Calculated properties

PBE predicts that Rb replacing Ba in rhombohedral BaTiO3 (1-in-7 doping, with -1.6% equibiaxial strain parallel to (0001)) has a theoretical largest energy gap near the Fermi level of 2.455 eV and a theoretical HOMO-LUMO gap of 0.000 eV. As measured, undoped BaTiO3 (P4mm) has a band gap of 3.4 eV (bulk). PBEsol gives a (11-20) slab of Ga2Al3AsSb4 (R3m, no. 160) (8.6 Å thick layer) a valence band maximum below the vacuum level of 4.8 eV. PBE gives CoNi2Al3 (P-3m1, no. 164) a theoretical electronic band gap of 0.0 eV. PBEsol predicts that a (100) slab of NbSiAs (roughly 10 angstroms thick) has a workfunction of 4.5 eV.